Relaxed structures from a DFT study of Mo on In's site in InP (F-43m)

They can include metastable forms and reference structures, such as a clean host or a free molecule. Learned potentials proposed many of the starting structures, and made any amorphous part.

A periodic cell (In127MoP128, charge +1, net moment 2 μB), relaxed in HSE06:
256
Lattice="-11.8044 11.8044 11.8044 11.8044 -11.8044 11.8044 11.8044 11.8044 -11.8044" pbc="T T T"
In 11.778 8.864 -8.864
In 8.865 11.779 -8.865
P 7.375 7.375 -7.375
P 13.276 7.4 -7.4
P 10.33 10.331 -7.37
P 7.4 13.276 -7.4
In 5.898 5.898 -5.898
In 11.801 5.913 -5.913
In 8.847 8.847 -5.896
In 5.913 11.801 -5.913
P 7.372 4.423 -4.423
P 13.279 4.436 -4.436
P 4.423 7.372 -4.423
P 10.328 7.377 -4.426
P 7.377 10.328 -4.426
P 4.436 13.279 -4.436
In 11.804 2.957 -2.957
In 17.7 2.957 -2.957
In 14.754 5.905 -2.954
In 5.899 8.851 -2.95
In 2.957 11.805 -2.957
In 5.905 14.754 -2.954
In 2.956 17.7 -2.957
In 5.901 2.946 -2.946
In 2.946 5.901 -2.946
In 8.85 5.899 -2.95
In 11.803 8.852 -2.946
In 8.852 11.803 -2.946
P 7.382 1.476 -1.476
P 13.277 1.478 -1.478
P 19.174 1.474 -1.474
P 4.404 4.404 -1.472
P 10.329 4.428 -1.477
P 16.229 4.427 -1.476
P 1.475 7.383 -1.476
P 7.368 7.368 -1.475
P 13.281 7.377 -1.474
P 4.427 10.33 -1.477
P 10.326 10.326 -1.473
P 1.478 13.277 -1.478
P 7.377 13.281 -1.475
P 4.427 16.23 -1.476
P 1.473 19.175 -1.473
P 1.38 1.38 -1.381
Mo 0 -0.001 -0.001
In 5.916 0 0
In 11.804 0 0
In 17.692 0 0
In 2.94 2.94 0.026
In 8.858 2.952 0.001
In 14.75 2.952 -0.001
In 0 5.916 0
In 5.891 5.892 0.003
In 11.804 5.902 0
In 8.847 8.848 0
In 2.952 8.858 0.001
In 0 11.804 0
In 5.902 11.804 0
In 2.952 14.751 -0.001
In 0 17.692 0
P 1.38 -1.381 1.38
P -1.38 1.38 1.38
P 7.382 -1.476 1.476
P 13.277 -1.478 1.478
P 19.174 -1.474 1.474
P 4.434 1.474 1.474
P 10.331 1.478 1.478
P 16.226 1.475 1.476
P 1.473 4.435 1.474
P 7.378 4.427 1.476
P 13.278 4.427 1.477
P -1.476 7.383 1.476
P 4.427 7.379 1.476
P 10.327 7.377 1.475
P 1.478 10.332 1.478
P 7.376 10.328 1.474
P -1.479 13.277 1.478
P 4.427 13.279 1.477
P 1.475 16.226 1.476
P -1.474 19.174 1.474
In 5.9 -2.946 2.946
In 2.939 0.026 2.94
In 0.025 2.94 2.94
In 17.707 2.945 2.946
In -2.946 5.901 2.946
In 11.805 8.852 2.946
In 8.852 11.806 2.946
In 5.899 14.758 2.95
In 2.945 17.708 2.946
In 11.804 -2.957 2.957
In 17.7 -2.957 2.957
In 8.858 0.001 2.953
In 14.75 -0.001 2.952
In 5.908 2.957 2.957
In 11.804 2.957 2.957
In 2.957 5.909 2.957
In 8.854 5.905 2.954
In 14.758 5.899 2.95
In 0.001 8.858 2.953
In 5.905 8.855 2.954
In -2.957 11.804 2.957
In 2.956 11.804 2.957
In -0.002 14.751 2.952
In -2.957 17.7 2.957
P 7.372 -4.423 4.423
P 13.279 -4.436 4.436
P 4.404 -1.472 4.405
P 10.329 -1.477 4.428
P 16.23 -1.476 4.427
P 1.474 1.474 4.435
P 7.378 1.476 4.427
P 13.278 1.477 4.428
P -1.472 4.404 4.404
P 4.428 4.429 4.429
P 10.329 4.436 4.436
P 16.236 4.423 4.423
P -4.423 7.372 4.423
P 1.476 7.379 4.427
P 7.381 7.382 4.432
P 13.28 7.377 4.426
P -1.477 10.33 4.428
P 4.436 10.33 4.436
P 10.328 10.329 4.421
P -4.436 13.279 4.436
P 1.476 13.279 4.428
P 7.377 13.28 4.426
P -1.476 16.23 4.427
P 4.422 16.236 4.423
In 5.898 -5.898 5.898
In 11.8 -5.913 5.913
In 14.754 -2.954 5.905
In 2.946 -2.946 5.901
In 8.85 -2.95 5.899
In 0 0 5.916
In 5.891 0.003 5.892
In 11.804 0 5.902
In -2.946 2.946 5.901
In 14.758 2.95 5.899
In 2.957 2.957 5.909
In 8.854 2.954 5.905
In -5.899 5.898 5.898
In 0.003 5.891 5.892
In 5.906 5.906 5.906
In 11.807 5.913 5.913
In -2.95 8.85 5.899
In 2.953 8.855 5.905
In 8.858 8.859 5.904
In -5.913 11.801 5.913
In 0 11.804 5.902
In 5.912 11.808 5.913
In -2.954 14.754 5.905
In 2.949 14.758 5.899
P 7.375 -7.375 7.376
P 13.276 -7.4 7.4
P 4.423 -4.423 7.372
P 10.328 -4.426 7.378
P 1.475 -1.476 7.383
P 7.368 -1.475 7.369
P 13.281 -1.474 7.377
P -1.476 1.476 7.383
P 4.426 1.476 7.379
P 10.327 1.474 7.377
P -4.423 4.423 7.372
P 1.475 4.427 7.379
P 7.381 4.432 7.382
P 13.28 4.426 7.378
P -7.376 7.375 7.376
P -1.475 7.368 7.369
P 4.432 7.381 7.382
P 10.331 7.399 7.4
P -4.426 10.328 7.378
P 1.474 10.328 7.377
P 7.399 10.332 7.4
P -7.4 13.276 7.4
P -1.475 13.281 7.377
P 4.425 13.28 7.378
In 8.847 -5.896 8.847
In 8.847 0 8.848
In -5.896 8.847 8.848
In -0.001 8.848 8.848
In 11.778 -8.864 8.864
In 5.899 -2.95 8.851
In 11.803 -2.946 8.852
In 2.952 0.001 8.858
In 11.805 2.946 8.852
In 0.001 2.952 8.858
In 5.905 2.953 8.855
In -2.95 5.899 8.851
In 2.953 5.905 8.855
In 8.858 5.903 8.859
In 5.903 8.858 8.859
In 11.83 8.863 8.863
In -8.864 11.778 8.864
In -2.947 11.803 8.852
In 2.946 11.806 8.852
In 8.863 11.83 8.864
P 10.33 -7.37 10.331
P 7.377 -4.426 10.329
P 4.427 -1.477 10.33
P 10.326 -1.473 10.326
P 1.478 1.478 10.332
P 7.376 1.474 10.328
P -1.477 4.428 10.33
P 4.435 4.436 10.33
P 10.328 4.421 10.329
P -4.426 7.378 10.329
P 1.474 7.377 10.328
P 7.399 7.399 10.332
P -7.371 10.331 10.331
P -1.473 10.326 10.326
P 4.421 10.329 10.329
P 10.423 10.423 10.424
In 8.864 -8.864 11.779
In 5.913 -5.913 11.801
In 2.956 -2.957 11.805
In 8.852 -2.946 11.803
In 0 0 11.805
In 5.902 0 11.805
In 8.852 2.946 11.806
In -2.957 2.957 11.805
In 2.956 2.956 11.805
In -5.913 5.913 11.801
In -0.001 5.902 11.805
In 5.912 5.912 11.808
In -8.864 8.864 11.779
In -2.947 8.852 11.803
In 2.946 8.852 11.806
In 8.863 8.863 11.83
P 7.4 -7.4 13.277
P 4.436 -4.436 13.279
P 1.478 -1.479 13.277
P 7.377 -1.475 13.281
P -1.479 1.478 13.277
P 4.427 1.476 13.279
P -4.436 4.436 13.279
P 1.476 4.428 13.279
P 7.377 4.425 13.281
P -7.4 7.4 13.277
P -1.475 7.377 13.281
P 4.425 7.377 13.28
In 5.905 -2.954 14.754
In 2.952 -0.002 14.751
In 5.899 2.95 14.758
In -0.002 2.952 14.751
In -2.954 5.905 14.754
In 2.949 5.899 14.758
P 4.427 -1.476 16.23
P 1.475 1.476 16.226
P -1.476 4.427 16.23
P 4.422 4.423 16.237
In 2.956 -2.957 17.7
In -0.001 0 17.692
In 2.945 2.946 17.708
In -2.958 2.957 17.7
P 1.473 -1.474 19.174
P -1.474 1.474 19.174

A periodic cell (In127MoP128, net moment 3 μB), relaxed in r2SCAN:
256
Lattice="-11.8135 11.8135 11.8135 11.8135 -11.8135 11.8135 11.8135 11.8135 -11.8135" pbc="T T T"
In 11.801 8.869 -8.869
In 8.867 11.803 -8.867
P 7.381 7.382 -7.381
P 13.286 7.39 -7.389
P 10.331 10.331 -7.376
P 7.388 13.286 -7.387
In 5.906 5.906 -5.906
In 11.814 5.909 -5.909
In 8.857 8.857 -5.901
In 14.762 8.861 -5.911
In 5.908 11.814 -5.908
In 11.809 11.809 -5.908
In 8.86 14.763 -5.911
P 7.387 4.432 -4.431
P 13.291 4.43 -4.43
P 4.431 7.387 -4.431
P 10.339 7.382 -4.428
P 7.382 10.339 -4.427
P 4.43 13.292 -4.43
In 5.912 2.956 -2.956
In 11.813 2.954 -2.954
In 2.956 5.912 -2.955
In 8.862 5.907 -2.952
In 14.769 5.906 -2.954
In 5.907 8.862 -2.952
In 11.815 8.86 -2.952
In 2.953 11.814 -2.953
In 8.86 11.815 -2.952
In 5.906 14.769 -2.954
In 17.725 2.949 -2.95
In 2.949 17.726 -2.95
P 1.479 1.476 -1.476
P 7.385 1.477 -1.477
P 13.289 1.477 -1.477
P 19.201 1.47 -1.472
P 4.441 4.441 -1.483
P 10.337 4.429 -1.475
P 16.246 4.427 -1.476
P 1.477 7.386 -1.477
P 7.387 7.387 -1.476
P 13.292 7.381 -1.475
P 4.429 10.337 -1.475
P 10.338 10.338 -1.476
P 1.476 13.29 -1.476
P 7.381 13.292 -1.476
P 4.427 16.246 -1.476
P 1.471 19.201 -1.471
In 5.906 0.003 -0.002
In 11.812 0.001 0
In 17.721 -0.005 0.004
In 2.965 2.965 -0.009
In 8.86 2.954 0.003
In 14.766 2.953 0.001
In 0.003 5.906 -0.002
In 5.912 5.913 0.003
In 11.813 5.906 0.002
In 17.739 5.885 0.001
In 2.954 8.86 0.003
In 8.862 8.862 0.002
In 0 11.812 0
In 5.906 11.814 0.001
In 2.953 14.767 0.001
In -0.005 17.721 0.004
In 5.886 17.739 0.001
P 22.234 1.322 1.39
P 1.322 22.236 1.388
P 7.381 -1.475 1.476
P 13.289 -1.476 1.476
P 19.188 -1.483 1.484
P 4.424 1.476 1.47
P 10.338 1.479 1.481
P 16.243 1.476 1.477
P 1.476 4.423 1.47
P 7.383 4.43 1.481
P 13.29 4.43 1.479
P 19.228 4.396 1.47
P -1.475 7.382 1.475
P 4.43 7.383 1.481
P 10.336 7.383 1.479
P 16.255 7.369 1.475
P 1.479 10.338 1.481
P 7.383 10.336 1.479
P -1.476 13.289 1.476
P 4.43 13.29 1.479
P 1.476 16.243 1.477
P 7.369 16.255 1.475
P -1.483 19.189 1.483
P 4.397 19.228 1.47
In 5.896 -2.948 2.949
In 2.907 -0.003 2.906
In -0.003 2.906 2.908
In -2.948 5.896 2.949
In 11.812 -2.952 2.952
In 17.713 -2.958 2.958
In 8.859 0 2.954
In 14.765 0.001 2.953
In 17.725 2.948 2.953
In 5.901 2.95 2.952
In 11.812 2.96 2.961
In 2.95 5.901 2.952
In 8.86 5.908 2.959
In 14.767 5.906 2.956
In 0 8.859 2.953
In 5.908 8.86 2.959
In 11.813 8.86 2.955
In -2.952 11.812 2.952
In 2.96 11.812 2.961
In 8.86 11.814 2.955
In 0.001 14.765 2.954
In 5.906 14.768 2.955
In -2.957 17.714 2.958
In 2.948 17.725 2.953
P 7.375 -4.426 4.426
P 13.289 -4.427 4.427
P 4.397 -1.469 4.4
P 10.335 -1.477 4.431
P 16.24 -1.475 4.432
P 1.471 1.47 4.425
P 7.38 1.477 4.429
P 13.289 1.478 4.432
P -1.469 4.397 4.4
P 4.429 4.429 4.431
P 10.339 4.441 4.444
P 16.247 4.428 4.428
P -4.426 7.375 4.426
P 1.476 7.38 4.429
P 7.387 7.387 4.438
P 13.29 7.385 4.433
P -1.477 10.334 4.431
P 4.441 10.339 4.444
P 10.338 10.338 4.431
P -4.427 13.29 4.427
P 1.478 13.289 4.432
P 7.385 13.29 4.433
P -1.475 16.241 4.432
P 4.428 16.247 4.428
In 5.906 -5.906 5.906
In 11.81 -5.901 5.901
In 8.855 -2.953 5.906
In 14.765 -2.952 5.907
In 5.886 -0.001 5.889
In 11.812 0 5.907
In 2.949 2.949 5.901
In 8.858 2.954 5.908
In 14.767 2.956 5.907
In -5.907 5.906 5.906
In -0.001 5.886 5.889
In 5.907 5.907 5.908
In 11.813 5.924 5.927
In -2.953 8.854 5.906
In 2.954 8.858 5.908
In 8.865 8.865 5.917
In -5.901 11.811 5.901
In -0.001 11.812 5.907
In 5.924 11.814 5.926
In -2.952 14.765 5.907
In 2.955 14.767 5.907
P 7.383 -7.384 7.384
P 13.297 -7.373 7.373
P 4.428 -4.428 7.38
P 10.332 -4.43 7.384
P 1.476 -1.477 7.384
P 7.369 -1.475 7.373
P 13.288 -1.476 7.385
P -1.477 1.477 7.384
P 4.426 1.476 7.381
P 10.334 1.476 7.383
P -4.428 4.429 7.381
P 1.476 4.427 7.381
P 7.385 4.433 7.385
P 13.29 4.432 7.387
P -7.384 7.383 7.384
P -1.475 7.369 7.372
P 4.433 7.385 7.385
P 10.343 7.413 7.416
P -4.431 10.333 7.383
P 1.476 10.334 7.383
P 7.412 10.344 7.415
P -7.372 13.297 7.372
P -1.476 13.288 7.385
P 4.432 13.29 7.387
In 11.824 -8.85 8.849
In -8.848 11.824 8.848
In 8.862 -5.913 8.863
In 5.906 -2.956 8.86
In 11.811 -2.953 8.86
In 2.953 -0.002 8.861
In 8.852 -0.002 8.854
In -0.001 2.953 8.861
In 5.906 2.953 8.858
In 11.812 2.953 8.861
In -2.956 5.906 8.86
In 2.953 5.906 8.858
In 8.86 5.911 8.865
In -5.912 8.862 8.863
In -0.002 8.852 8.854
In 5.911 8.86 8.865
In 11.812 8.905 8.905
In -2.954 11.811 8.86
In 2.952 11.812 8.861
In 8.905 11.81 8.905
P 10.345 -7.39 10.337
P 7.385 -4.434 10.337
P 4.43 -1.48 10.338
P 10.332 -1.476 10.335
P 1.476 1.476 10.338
P 7.381 1.475 10.336
P -1.479 4.43 10.337
P 4.43 4.43 10.336
P 10.336 4.429 10.337
P -4.434 7.385 10.337
P 1.475 7.381 10.335
P 7.388 7.388 10.341
P -7.389 10.345 10.336
P -1.476 10.333 10.335
P 4.429 10.337 10.337
P 10.419 10.419 10.491
In 8.905 -8.907 11.814
In 2.96 -2.962 11.816
In 8.86 -2.955 11.814
In 0 0 11.815
In 5.906 -0.002 11.814
In -2.962 2.96 11.815
In 2.953 2.953 11.814
In 8.86 2.952 11.812
In -0.002 5.906 11.814
In 5.908 5.908 11.813
In -8.906 8.906 11.814
In -2.955 8.86 11.814
In 2.952 8.86 11.812
In 8.865 8.866 11.828
P 1.479 -1.481 13.289
P 7.383 -1.479 13.291
P -1.481 1.479 13.289
P 4.429 1.474 13.29
P 1.474 4.429 13.29
P 7.382 4.427 13.289
P -1.479 7.383 13.291
P 4.427 7.382 13.289
In 5.908 -2.959 14.767
In 2.954 -0.003 14.767
In -0.003 2.954 14.767
In 5.906 2.951 14.765
In -2.959 5.908 14.767
In 2.951 5.906 14.765
P 4.43 -1.481 16.244
P 1.477 1.477 16.242
P -1.481 4.43 16.244
P 4.431 4.432 16.24
In 2.95 -2.952 17.726
In 0.001 0.003 17.72
In -2.952 2.95 17.726
In 2.956 2.956 17.715
P 1.476 -1.469 19.203
P -1.47 1.476 19.204
Mo 0.064 0.066 23.557

A periodic cell (In127MoP128, net moment 3 μB), relaxed in HSE06:
256
Lattice="-11.8044 11.8044 11.8044 11.8044 -11.8044 11.8044 11.8044 11.8044 -11.8044" pbc="T T T"
P 13.132 10.406 -10.406
P 10.402 13.131 -10.404
In 11.788 8.86 -8.861
In 8.857 11.789 -8.859
P 7.375 7.376 -7.376
P 13.273 7.384 -7.384
P 10.321 10.322 -7.368
P 7.382 13.274 -7.383
In 5.901 5.901 -5.901
In 11.804 5.905 -5.904
In 8.848 8.849 -5.895
In 14.75 8.855 -5.908
In 5.903 11.805 -5.904
In 11.8 11.801 -5.903
In 8.854 14.75 -5.908
P 7.382 4.428 -4.428
P 13.281 4.428 -4.427
P 4.428 7.382 -4.428
P 10.33 7.376 -4.424
P 7.376 10.331 -4.423
P 4.426 13.281 -4.427
In 5.908 2.954 -2.954
In 11.804 2.952 -2.952
In 2.953 5.908 -2.954
In 14.757 5.902 -2.951
In 2.951 11.804 -2.951
In 5.901 14.758 -2.951
In 17.711 2.948 -2.947
In 8.855 5.902 -2.949
In 5.901 8.855 -2.949
In 11.806 8.853 -2.95
In 8.853 11.806 -2.95
In 2.947 17.712 -2.947
P 1.487 1.485 -1.483
P 7.38 1.477 -1.476
P 13.279 1.476 -1.476
P 19.185 1.47 -1.47
P 4.44 4.44 -1.482
P 10.329 4.426 -1.474
P 16.233 4.424 -1.475
P 1.476 7.38 -1.476
P 7.382 7.382 -1.475
P 13.281 7.376 -1.474
P 4.425 10.33 -1.473
P 10.33 10.331 -1.475
P 1.475 13.279 -1.476
P 7.375 13.282 -1.474
P 4.423 16.234 -1.475
P 1.47 19.187 -1.47
In 5.902 0.003 -0.003
In 11.802 0.001 -0.001
In 17.706 -0.004 0.004
In 2.966 2.966 -0.01
In 8.853 2.952 0.003
In 14.754 2.951 0.001
In 0.002 5.901 -0.003
In 5.909 5.909 0.003
In 11.804 5.903 0.002
In 17.723 5.883 0.001
In 2.951 8.853 0.003
In 8.855 8.856 0.002
In 0 11.803 -0.001
In 5.902 11.805 0.002
In 2.95 14.755 0.001
In -0.004 17.707 0.004
P 7.375 -1.474 1.474
P 13.278 -1.474 1.474
P 19.17 -1.483 1.483
P 4.421 1.476 1.468
P 10.329 1.478 1.48
P 16.23 1.476 1.476
P 1.476 4.42 1.468
P 7.377 4.428 1.48
P 13.279 4.427 1.478
P 19.211 4.395 1.468
P -1.474 7.376 1.474
P 4.427 7.378 1.48
P 10.328 7.378 1.478
P 16.241 7.364 1.474
P 1.478 10.33 1.479
P 7.377 10.329 1.478
P -1.474 13.279 1.474
P 4.427 13.28 1.478
P 1.475 16.231 1.475
P 7.364 16.242 1.474
P -1.483 19.172 1.482
P 4.394 19.212 1.468
In 5.891 -2.946 2.946
In 11.802 -2.949 2.949
In 2.906 0 2.906
In -0.002 2.906 2.906
In 5.897 2.949 2.95
In -2.946 5.892 2.946
In 2.948 5.897 2.95
In -2.949 11.802 2.948
In 2.945 17.712 2.95
In 17.698 -2.956 2.956
In 8.851 0 2.951
In 14.753 0.002 2.951
In 17.711 2.946 2.95
In 11.802 2.958 2.959
In 8.853 5.904 2.957
In 14.756 5.901 2.954
In 0 8.852 2.951
In 5.904 8.854 2.957
In 11.804 8.854 2.953
In 2.957 11.803 2.958
In 8.853 11.805 2.953
In 0.001 14.754 2.951
In 5.901 14.757 2.954
In -2.956 17.699 2.956
P 7.369 -4.422 4.422
P 13.279 -4.423 4.423
P 4.394 -1.468 4.397
P 10.326 -1.476 4.427
P 16.227 -1.474 4.428
P 1.47 1.47 4.422
P 7.374 1.476 4.425
P 13.278 1.478 4.429
P -1.468 4.394 4.397
P 4.426 4.426 4.427
P 10.33 4.438 4.44
P 16.234 4.425 4.424
P -4.423 7.369 4.422
P 1.475 7.374 4.425
P 7.382 7.382 4.435
P 13.28 7.379 4.43
P -1.476 10.327 4.427
P 4.437 10.331 4.44
P 10.33 10.331 4.429
P -4.423 13.28 4.423
P 1.477 13.279 4.428
P 7.379 13.28 4.43
P -1.474 16.228 4.428
P 4.424 16.235 4.424
In 5.9 -5.902 5.902
In 11.801 -5.896 5.896
In 8.847 -2.951 5.901
In 14.753 -2.949 5.903
In 5.882 -0.001 5.884
In 11.802 0 5.902
In 2.947 2.947 5.896
In 8.851 2.952 5.903
In 14.755 2.954 5.903
In -5.902 5.901 5.902
In -0.001 5.883 5.884
In 5.902 5.903 5.903
In 11.803 5.92 5.922
In -2.951 8.848 5.9
In 2.952 8.851 5.903
In 8.858 8.859 5.913
In -5.896 11.802 5.895
In 0 11.803 5.902
In 5.919 11.804 5.922
In -2.949 14.753 5.902
In 2.953 14.756 5.902
P 7.377 -7.378 7.379
P 13.286 -7.366 7.366
P 4.424 -4.424 7.374
P 10.324 -4.427 7.377
P 1.475 -1.475 7.378
P 7.364 -1.474 7.367
P 13.277 -1.475 7.379
P -1.476 1.475 7.378
P 4.423 1.475 7.375
P 10.326 1.475 7.377
P -4.425 4.424 7.374
P 1.475 4.423 7.375
P 7.38 4.43 7.38
P 13.279 4.43 7.381
P -7.379 7.377 7.379
P -1.474 7.364 7.367
P 4.43 7.38 7.38
P 10.336 7.407 7.41
P -4.427 10.325 7.377
P 1.474 10.326 7.377
P 7.406 10.336 7.41
P -7.365 13.287 7.365
P -1.475 13.278 7.378
P 4.429 13.28 7.381
In 11.815 -8.841 8.841
In 8.845 -0.002 8.847
In -0.002 8.846 8.847
In -8.839 11.815 8.84
In 8.854 -5.908 8.856
In 5.901 -2.953 8.852
In 11.801 -2.951 8.853
In 2.95 -0.001 8.854
In -0.002 2.951 8.854
In 5.901 2.951 8.851
In 11.803 2.95 8.854
In -2.954 5.901 8.852
In 2.951 5.902 8.851
In 8.854 5.908 8.858
In -5.907 8.855 8.856
In 5.907 8.854 8.858
In 11.802 8.898 8.899
In -2.951 11.802 8.852
In 2.95 11.803 8.854
In 8.897 11.803 8.899
P 10.336 -7.384 10.329
P 7.379 -4.43 10.328
P 4.427 -1.478 10.329
P 10.324 -1.475 10.326
P 1.475 1.476 10.329
P 7.375 1.474 10.327
P -1.478 4.427 10.329
P 4.426 4.427 10.327
P 10.328 4.426 10.329
P -4.43 7.379 10.329
P 1.474 7.376 10.327
P 7.381 7.382 10.334
P -7.383 10.336 10.328
P -1.475 10.325 10.326
P 4.425 10.329 10.329
P 10.401 10.403 10.478
Mo 11.869 -11.737 11.736
In 8.897 -8.898 11.806
In 2.957 -2.958 11.806
In 8.853 -2.953 11.804
In 0 0.001 11.806
In 5.902 -0.002 11.804
In 8.853 2.949 11.803
In -2.959 2.958 11.806
In 2.951 2.951 11.804
In -5.922 5.92 11.805
In -0.002 5.902 11.804
In 5.903 5.903 11.804
In -8.898 8.898 11.805
In -2.953 8.854 11.804
In 2.949 8.853 11.803
In 8.856 8.858 11.82
P 1.478 -1.479 13.279
P 7.377 -1.478 13.28
P -1.48 1.478 13.279
P 4.425 1.473 13.279
P 1.473 4.426 13.279
P 7.375 4.423 13.278
P -1.478 7.377 13.28
P 4.422 7.376 13.278
In 5.903 -2.957 14.755
In 2.951 -0.003 14.756
In 5.901 2.949 14.754
In -0.003 2.952 14.756
In -2.957 5.904 14.755
In 2.948 5.902 14.754
P 4.427 -1.48 16.231
P 1.476 1.476 16.229
P -1.48 4.427 16.232
P 4.428 4.428 16.227
In 2.948 -2.949 17.712
In 0.002 0.003 17.708
In -2.95 2.948 17.712
In 2.953 2.954 17.701
P 1.475 -1.468 19.189
P -1.469 1.476 19.189
